First-principles data

r2SCAN+rVV10 with HSE06 band edges predicts that the 2D heterostructure molybdenum ditelluride/W0.75Mo0.25Te2 has a conduction-band offset (MoTe2 minus W0.75Mo0.25Te2) of -0.125 eV.

r2SCAN+rVV10 with HSE06 band edges gives the 2D heterostructure cadmium chloride/MgAl2Se4 a conduction-band offset (CdCl2 minus MgAl2Se4) of -0.314 eV.

r2SCAN+rVV10 with HSE06 band edges gives Mg(OH)2 on Mo0.25W0.75Se2 a conduction-band offset (Mg(OH)2 minus Mo0.25W0.75Se2) of 2.66 eV.

r2SCAN+rVV10 with HSE06 band edges predicts that the 2D heterostructure yttrium oxybromide/molybdenum trioxide has a conduction-band offset (YOBr minus MoO3) of 4.50 eV.

r2SCAN+rVV10 with HSE06 band edges predicts that PbO on MoS2 has a conduction-band offset (PbO minus MoS2) of 2.13 eV.

r2SCAN+rVV10 with HSE06 band edges gives the 2D heterostructure MoSSe/WTeSe a conduction-band offset (MoSSe minus WTeSe) of 0.249 eV.

r2SCAN+rVV10 with HSE06 band edges predicts that the 2D heterostructure CH/W0.5Mo0.5S2 has a conduction-band offset (CH minus W0.5Mo0.5S2) of 2.95 eV.

r2SCAN+rVV10 with HSE06 band edges predicts that MgCl2 on SnSe has a conduction-band offset (MgCl2 minus SnSe) of 1.38 eV.

r2SCAN+rVV10 with HSE06 band edges predicts that MgCl2 on In2Se3-oct has a conduction-band offset (MgCl2 minus In2Se3-oct) of 3.67 eV.

r2SCAN+rVV10 with HSE06 band edges predicts that the 2D heterostructure MoTeSe/palladium diselenide has a conduction-band offset (MoTeSe minus PdSe2) of -0.482 eV.

r2SCAN+rVV10 with HSE06 band edges gives the 2D heterostructure calcium iodide/Bi2Te2S a conduction-band offset (CaI2 minus Bi2Te2S) of 2.46 eV.

r2SCAN+rVV10 with HSE06 band edges gives the 2D heterostructure indium oxybromide/gallium selenide a conduction-band offset (InOBr minus GaSe) of -0.946 eV.

r2SCAN+rVV10 with HSE06 band edges predicts that the 2D heterostructure bismuth telluride/tin selenide (remark: unreliable, as it has next to no gap) has a conduction-band offset (Bi2Te3 minus SnSe) of -1.70 eV.

r2SCAN+rVV10 with HSE06 band edges gives the 2D heterostructure ZrSSe/zirconium disulfide a conduction-band offset (ZrSSe minus ZrS2) of 0.0510 eV.

r2SCAN+rVV10 with HSE06 band edges predicts that SnS2 on PtTe2 (remark: unreliable, as it has next to no gap) has a conduction-band offset (SnS2 minus PtTe2) of -0.883 eV.

r2SCAN+rVV10 with HSE06 band edges gives SnSe2 on antimonene (remark: unreliable, as it has next to no gap) a conduction-band offset (SnSe2 minus antimonene) of -1.12 eV.

r2SCAN+rVV10 with HSE06 band edges gives Ca(OH)2 on In2Se3-tet a conduction-band offset (Ca(OH)2 minus In2Se3-tet) of 3.01 eV.

r2SCAN+rVV10 with HSE06 band edges predicts that the 2D heterostructure tin disulfide/magnesium thioaluminate has a conduction-band offset (SnS2 minus MgAl2S4) of -2.00 eV.

r2SCAN+rVV10 with HSE06 band edges predicts that Sb2Te2Se on WS2 has a conduction-band offset (Sb2Te2Se minus WS2) of -0.644 eV.

r2SCAN+rVV10 with HSE06 band edges predicts that the 2D heterostructure CH/phosphorene has a conduction-band offset (CH minus phosphorene) of 2.74 eV.

r2SCAN+rVV10 with HSE06 band edges gives the 2D heterostructure aluminum oxychloride/platinum dioxide a conduction-band offset (AlOCl minus PtO2) of 3.46 eV.

r2SCAN+rVV10 with HSE06 band edges gives CH on BiBrTe a conduction-band offset (CH minus BiBrTe) of 3.42 eV.

r2SCAN+rVV10 with HSE06 band edges predicts that the 2D heterostructure tungsten diselenide/antimony telluride has a conduction-band offset (WSe2 minus Sb2Te3) of 0.913 eV.

r2SCAN+rVV10 with HSE06 band edges predicts that CaFI on PdS2 has a conduction-band offset (CaFI minus PdS2) of 2.17 eV.

r2SCAN+rVV10 with HSE06 band edges predicts that WTeSe on PtSTe has a conduction-band offset (WTeSe minus PtSTe) of -0.108 eV.

r2SCAN+rVV10 with HSE06 band edges predicts that the 2D heterostructure lead(II) oxide/In2Se3-tet has a conduction-band offset (PbO minus In2Se3-tet) of 2.07 eV.

r2SCAN+rVV10 with HSE06 band edges gives the 2D heterostructure MoSTe/MoTeSe a conduction-band offset (MoSTe minus MoTeSe) of 0.826 eV.

r2SCAN+rVV10 with HSE06 band edges predicts that the 2D heterostructure gallium(II) sulfide/WSeTe has a conduction-band offset (GaS minus WSeTe) of -0.351 eV.

r2SCAN+rVV10 with HSE06 band edges predicts that SnS on ZrNCl (remark: unreliable, as it has next to no gap) has a conduction-band offset (SnS minus ZrNCl) of 1.58 eV.

r2SCAN+rVV10 with HSE06 band edges gives the 2D heterostructure zirconium disulfide/tungsten disulfide a conduction-band offset (ZrS2 minus WS2) of -1.21 eV.

r2SCAN+rVV10 with HSE06 band edges gives CdCl2 on PdS2 a conduction-band offset (CdCl2 minus PdS2) of 0.426 eV.

r2SCAN+rVV10 with HSE06 band edges gives the 2D heterostructure WSSe/molybdenum disulfide a conduction-band offset (WSSe minus MoS2) of 0.810 eV.